Simulation summary

the gas-phase addition MoO2I2 + HCl → MoO(OH)ClI2
functional: transition-state theory with Eckart tunneling on ωB97M-V//ωB97X-D3(BJ)
remark: not checked against measurements; part of the path wasn't followed, so the barrier may be higher; may be far slower at low pressure
log10 of the rate constant in cm³ molecule⁻¹ s⁻¹ (100 °C, high-pressure limit): -22.2
log10 of the rate constant in cm³ molecule⁻¹ s⁻¹ (200 °C, high-pressure limit): -20.4
log10 of the rate constant in cm³ molecule⁻¹ s⁻¹ (300 °C, high-pressure limit): -19.1
log10 of the rate constant in cm³ molecule⁻¹ s⁻¹ (400 °C, high-pressure limit): -18.3

gas-phase reaction MoCl5 + SiH3NHSiH3 → Mo(N(SiH3)2)Cl4 + HCl, second reactant: a molecular model of an imide bridge; surface modeled: silicon nitride
functional: transition-state theory with Eckart tunneling on PBE0-D3(BJ)//ωB97X-D3(BJ) (ωB97X-V for some structures)
remark: not checked against measurements
log10 of the rate constant in cm³ molecule⁻¹ s⁻¹ (100 °C, high-pressure limit): -19.6
log10 of the rate constant in cm³ molecule⁻¹ s⁻¹ (200 °C, high-pressure limit): -18.8
log10 of the rate constant in cm³ molecule⁻¹ s⁻¹ (300 °C, high-pressure limit): -18.3
log10 of the rate constant in cm³ molecule⁻¹ s⁻¹ (400 °C, high-pressure limit): -17.8